First-principles data

- CsInBr$_2$ in No. 166, +0.75% biaxial strain in the (0001) plane: HSE06 mean atomic volume 43.6 A^3/atom
- indium mononitride in No. 216, -1% uniaxial strain along [110]: HSEsol theoretical E$_g$^dir 0.388 eV [expt.: unstrained InN (zincblende, F-43m): band gap 0.61 eV (direct)]
- AgCu$_2$SbO$_4$ in No. 121: r2SCAN (remark: doubtful: it relaxed to a cell whose proportions differ from the given one's by over 8%) theoretical band gap 0.00 eV
- scandium sesquiselenide in No. 11: vdW-DF2 E$_f$ -1.73 eV atom⁻¹
- RaAl2Br6 in R3, on the lattice of RaGa2Br6: HSEsol theoretical E$_g$^dir 4.439 eV
- diarsenic triselenide in No. 12, -3% uniaxial strain along [100]: HSE06+D3(BJ) theoretical band gap 0.77 eV [expt.: unstrained As2Se3 (amorphous): optical gap 1.76 eV (Tauc plot)]
- In$_4$AlP$_4$As in No. 44, +3% biaxial strain in the (010) plane: r2SCAN frequency of the lowest Γ-point optical mode (negative values denote imaginary frequencies) 52.86 cm^-1
- BaCu2TiTe3Se in P1: PBEsol (remark: without LO-TO splitting) highest Γ-point phonon frequency 307 cm^-1